Compound & Space group & System & Theory & Remark & Result \\
\hline
W$_2$C & P$\bar{3}$1m & vacancy-mediated migration of Ru, on W's site, paired with a vacancy of W & r2SCAN & - & Bader charge on Ru in the most stable configuration 0.07 e; m_Ru, lowest-energy state 0.0 μ_B; relaxation volume in the lowest-energy state -5.2 Å^3; d$_{min}$(Ru-C) in the lowest-energy configuration 2.05 Å \\
indium gallium oxide (amorphous, 1 In per 2 Ga) & - & H atom (neighbours In at 1.85 Å (which has 4 O), Ga at 1.87 Å (5 O); nearest O at 2.51 and 2.56 Å) at an O vacancy holding one H (charge +1; as H on metal; the missing O was bonded to 2 In and 2 Ga; nearest metals Ga at 1.8 Å, Ga at 2.2 Å, In at 2.3 Å, In at 2.7 Å and Ga at 3.5 Å) & LAK on r2SCAN geometries & such values missed their lab check, which had only other elements; a learned potential made the glass; includes a lasting rearrangement of the glass & ²H NMR quadrupolar coupling parameter C_Q 0.056 MHz; η (EFG) 0.32 \\
Ge(100)-(2×1), with one H on each dimer atom & - & band of the symmetric C-H stretch of CH3 bonded to Si (3 modes per cell) at the reacting site after the step Ge-H* + SiMe3(NMe2) → Ge-SiMe3* + HNMe2, 1.3 nm² cell & r2SCAN+rVV10 & the product may have lower forms & harmonic vibrational frequency (intensity-weighted average) 3006 1/cm; band position with Morse anharmonic correction 2878 1/cm; harmonic vibrational frequency upon H-to-D isotopic substitution 2159 1/cm \\
a free-standing (001) film of 6 cation layers cut from polar orthorhombic (Pca21) ZrO2 & - & polar axis c, with 4 H2O taken up on each face and 1 × (H⁺ taken off on the positive face and H⁺ added on the negative face) per 27 Å² cell & r2SCAN+rVV10 & not checked against measurements; some molecules are loosely bound and turn easily; sensitive to the arrangement of H; the k-mesh can miss a band edge & χ (bulk CBM, P⁺ surface) 2.17 eV; electron affinity (EA) based on the bulk conduction band edge, on the face with negative polarisation charge 2.39 eV \\
bond-switching model of amorphous SiO$_2$ at normal density & - & reaction Si-O + HF → Si-F + H-O of one molecule with one Si-O bond, at one 1.61 Å bond picked as typical, with the attacked Si bonded to 4 O, and the leaving O to 2 Si at an angle of 141° to the bond, before the molecule comes & r2SCAN+rVV10 & the glass is a bond-switching model & Bader charge on the attacked Si atom 3.26 e; q$_{Bader}$(leaving O) -1.63 e \\
bare amorphous InGaZnO4 & - & surface In atom (bonded to 3 O, and to O of the adsorbate; 4.2 Å below the adsorbate-free surface's top heavy atom) beside adsorbed atomic O, coverage 0.86 per nm² & r2SCAN ΔSCF on r2SCAN+rVV10 geometries & its lab check passed, but had no case like this; one small patch, and a learned potential made the glass; a bond of the surface opens & In 3d5/2 relative binding energy (substrate line set to zero) 0.13 eV; initial-state component of the In 3d5/2 binding energy shift with respect to the substrate line 0.17 eV; In 3d5/2 final-state shift vs. the substrate line -0.04 eV \\
NiCl$_2$ (10$\bar{1}$4) surface & - & ligand transfer Cl* + Si(CH3)3(NMe2) → NMe2* + SiCl(CH3)3, which hands NMe2 to a top Ni atom (originally bonded to 5 Cl), 1.44 nm² cell & HSE06-D3(BJ)//r2SCAN+rVV10 & not checked against measurements & adsorption energy E$_{ads}$ prior to reaction, with negative values for exothermic adsorption -1.12 eV; reaction energy ΔE = E(separated products) − E(separated reactants) 0.01 eV \\
bare RuAl(110) & - & N atom (bonded to 2 C and Sn, and to Ru of the surface; one of 2 alike) of intact adsorbed Sn(NMe2)4, coverage 1.00 per nm² & r2SCAN ΔSCF on r2SCAN+rVV10 geometries & its lab check passed, but had no case like this; partly dissociated, with a bond stretched by over 18%; at best metastable, as a reacted form is lower & BE(N 1s) relative to the Fermi edge with single-line experimental calibration 397.77 eV \\
ordered Hf$_{0.5}$Zr$_{0.5}$O$_2$ & Pc & Si replacing Hf, polar orthorhombic phase, Hf and Zr in alternate (001) planes, charge +1, spin 1/2, about C1 symmetry, nucleus: Hf with 7 O at 2.04 to 2.22 Å, 2.04 Å from the atom with the most spin & PBEsol on HSE06 geometries & the isotropic part lacks core polarization & isotropic hyperfine coupling constant of ¹⁷⁷Hf -21.6 MHz; ¹⁷⁷Hf anisotropic hyperfine parameter b (A∥ = a + 2b) 0.33 MHz \\
wurtzite AlN alloyed with Ca and Ta at 16.7% and 8.33% of the cation sites, respectively & - & stress-free, one quasi-random Al36Ca8Ta4N48 cell & r2SCAN & - & κ$_⊥$ (static, perpendicular to c, fixed strain) 9.44; static dielectric constant parallel to c at constant strain, ε$_∥$^S 11.14 \\
adsorbate-free Si(001)-(2×1) & - & reaction AsH2C(CH3)3(g) → AsHC(CH3)3* + H* (dissociative adsorption) at neighbouring atoms of two dimers in one row (bare Si and bare Si), 2.36 nm² cell & HSE06-D3(BJ)//r2SCAN+rVV10 & not checked against measurements; the path was followed in a higher electronic state & energy of the product relative to the separated reactants -2.56 eV \\
the gas-phase dissociative ionization e⁻ + CoOCl2 → CoCl2⁺ + O + 2 e⁻ & - & - & ωB97M-V//ωB97X-D3(BJ) & not checked against measurements; unsure, as CCSD(T) disagrees & thermodynamic threshold (T = 0 K) 12.11 eV \\
CF$_2$O* dissociation to CFO* + F* at the (111) surface of iridium & - & - & harmonic transition-state theory on optB88-vdW//rev-vdW-DF2 & the same calculation in rev-vdW-DF2 missed its lab check on barriers & base-10 logarithm of the forward reaction rate constant in s⁻¹ at 200 °C 12.0; base-10 logarithm of the forward reaction rate constant in s⁻¹ at 300 °C 12.1; base-10 logarithm of the forward reaction rate constant in s⁻¹ at 400 °C 12.2; log10 of the backward rate constant in site⁻¹ s⁻¹ at 300 °C and unit coverages 5.8; log10 of the reactive sticking probability at 300 °C -1.3 \\
Si(100)-(2×1), with one Cl on each dimer atom versus methylated amorphous SiO2 (a model of SiOCH), with 2.8 Si-CH3 and 1.4 OH per nm² & - & initial uptake of tricarbonyl(2,3-dimethylbutadiene)ruthenium with no inhibitor, precursor at 10 Pa & transition-state theory on rev-vdW-DF2//r2SCAN+rVV10 (no better than guessing on published processes) & this method missed its lab check on sticking probabilities; first steps on ideal surfaces, not a film's selectivity; one patch of a glass that a learned potential made; the slab may have a lower form; this approach missed its lab check on selectivity; uptake on Cl-terminated Si may be too low; uptake on SiOCH may be too low & log10(uptake rate on Cl-terminated Si / uptake rate on SiOCH) at 150 °C -6.5 \\
the gas-phase dissociative ionization e⁻ + WFCl2 → WFCl⁺ + Cl + 2 e⁻ & - & - & B2GP-PLYP-D3(BJ)//ωB97X-D3(BJ) & not checked against measurements & thermodynamic threshold (T = 0 K) 12.48 eV \\
SO$_2$ on 1 ML fcc-site H preadsorbed on Ru(0001) & - & coverage 0.99 per nm², intact & r2SCAN+rVV10 & a bond of the surface opens & Bader charge on the adsorbate (net, positive for electron loss) -0.54 e; adsorption-induced work function change 0.64 eV \\
WSi$_2$ & I4/mmm & B replacing Si & r2SCAN & not checked against measurements & E$_f$ − E$_f$,min for B sites, W-rich limit bounded by zero native defect formation energy 0.00 eV; E$_f$ − E$_f$,min for B sites, Si-rich limit bounded by zero native defect formation energy 0.18 eV; defect formation energy relative to the lowest-energy B site, with chemical potentials halfway between their extremes 0.00 eV \\
H2 adsorbed on Si/Ti-terminated C54-TiSi2(131) (axes a < b < c) & - & - & rev-vdW-DF2 & this method missed its lab check & adsorption energy E$_{ads}$ (negative = bound) -0.39 eV \\
an O vacancy holding one H in amorphous In-Ga-Zn oxide (In:Ga:Zn = 1:3:6) & - & - & r2SCAN & a learned potential made the glass; not checked against measurements & SD over sites of the vacancy-filling reaction energy per H atom, H$_2$ gas as source, charge 0 before and +1 after filling, E$_F$ = E$_{CBM}$ 0.26 eV; SD over sites of the vacancy-filling reaction energy per H atom, H$_2$ gas as source, charge +2 before and +1 after filling, E$_F$ = E$_{CBM}$ 0.43 eV \\
freestanding ($\bar{2}$01)-oriented film of θ-phase Al$_2$O$_3$ (C2/m, 4 cation layers thick) & - & indexed on a 11.8 × 2.9 × 5.6 Å cell, bare & r2SCAN+rVV10 & not checked against measurements; the film left that phase as it relaxed, and what it became depends on the search & avg. bond length of surface O (CN = 3) 1.80 Å; ⟨q$_{Bader}$⟩ of surface O_3c -1.64 e \\
gas-phase electron-impact dissociative ionization e + Co(SiH$_3$)(CO)$_4$ → Co(SiH$_3$)(CO)$_3$⁺ + CO + 2e & - & - & PBE0-D3(BJ)//ωB97X-D3(BJ) & not checked against measurements; the double hybrid and the other functionals disagree & thermodynamic threshold (T = 0 K) 8.95 eV \\
perovskite SrTiO3 with 1 Sc for Ti and 1 F for O in 4 formula units & - & lowest arrangement found, stress-free, space group P1 & r2SCAN+rVV10 & not checked against measurements & relative contribution of O orbitals to the VB edge 0.97; fractional contribution of titanium to the conduction band edge 0.93 \\
amorphous Si2N2O & - & reaction Si-N + H2O → Si-OH + H-N of one molecule with one Si-N bond, at one 1.88 Å bond picked for a low transition state, with the attacked Si bonded to 4 N, and the leaving N to 3 Si at angles of 89° and 156° to the bond & rev-vdW-DF2 on r2SCAN+rVV10 geometries & the same calculation in r2SCAN+rVV10 missed its lab check on reaction energies; a learned potential made the glass & overall reaction energy from the free gas molecule and guest-free glass to the product (negative if downhill) -0.99 eV \\
an O vacancy in amorphous In-Ga-Zn oxide (In:Ga:Zn = 1:4:1) & - & - & HSE06 (relaxed in HSE06) & a learned potential made the glass; probably too shallow; leaves out levels buried in the valence band; some of its traps are shallow in r2SCAN, and may ionise in a larger cell & standard deviation across sites of the occupied Kohn–Sham defect state energy, in the 0 charge state 0.37 eV \\
substrate-free HfO$_2$ film 8 cation layers thick, cut parallel to the (112) plane of the tetragonal P42/nmc crystal & - & indexed on a 3.6 × 3.6 × 5.2 Å cell, with 1 HCl taken up on each face per 36 Å² cell & LDA on r2SCAN+rVV10 geometries & not checked against measurements; it may have no barrier to the lower form; only metastable & specific surface energy (mean of both faces, relative to the crystal and free HCl at 0 K) 0.69 J/m²; E$_{form}$ from bulk monoclinic P21/c and free molecular HCl at 0 K 311.7 meV per cation; ΔE per adsorbed HCl with respect to the clean film (negative when adsorption is favored) -2.764 eV \\
amorphous In-Ga-Zn oxide (In:Ga:Zn = 5:1:6) & - & O atom (bonded to 4 In; 3.10 Å from the defect) at interstitial H (charge +1; as a hydroxyl; nearest metals Zn at 2.4 Å, Zn at 2.4 Å, In at 2.5 Å, Zn at 2.8 Å and In at 2.9 Å) & LAK on r2SCAN geometries & such values missed their lab check; a learned potential made the glass & ¹⁷O NMR quadrupolar coupling parameter C_Q 3.71 MHz \\
zincblende InSb & F$\bar{4}$3m & La replacing In & DD-RSH-CAM & this method missed its lab check & sole stable charge state 0.00 e \\
gas-phase reaction Ru(acac)2(CO)2 → Ru(acac)2(CO) + CO & - & acac: acetylacetonate & PBE0-D3(BJ) & the same calculation in ωB97M-V missed its lab check & ΔH$_{rxn}$ at 298 K 173.9 kJ mol⁻¹; Δ$_r$S(298 K, 1 bar) 154 J/(mol K) \\
an isolated pair of neutral Li and Cu atoms & - & lowest electronic state found, head-on collision, by centre-of-mass energy & scalar-relativistic r2SCAN & not checked against measurements & minimum internuclear distance at a collision energy of 1000 eV 0.2633 Å; minimum internuclear distance at a collision energy of 3000 eV 0.1554 Å \\
conversion of adsorbed N(CH$_3$)$_2$ and adsorbed N$_2$H$_4$ into adsorbed HN(CH$_3$)$_2$ and adsorbed NH$_2$NH on Hf/N-terminated HfN(100) & - & - & r2SCAN+rVV10//rev-vdW-DF2 & not checked against measurements; the program warned about an electronic state & reaction energy E$_{rxn}$, non-interacting separate adsorbates -0.30 eV \\
the gas-phase oxidative addition Rh(C2H4)2(acac) + HCl → RhH(C2H4)2(acac)Cl & - & acac: acetylacetonate & ωB97X-D3(BJ) & - & atomic charge of Rh in the first reactant from Hirshfeld population analysis 0.36 e; r(Cl-H) for the reacting bond of reactant 2 1.28 Å; Mayer's bond order for the reacting chlorine-hydrogen bond in the second-listed reactant 0.99; Hirshfeld charge on Cl in the second reactant -0.13 e \\
ferroelectric ZrO$_2$ (space group Pca2_1) with lanthanum on 12.5% of the cation sites filling contiguous a-normal cation layers in succession and compensated by vacancies on 3.12% of the oxygen sites & - & stress-free, Zr28La4O62 cell & r2SCAN+rVV10 & a more distorted form of the stress-free polar phase is lower & crystal volume per cation-sublattice site 35.13 Å^3; average anion off-centring along the polar direction, relative to the fluorite sites 0.225 Å \\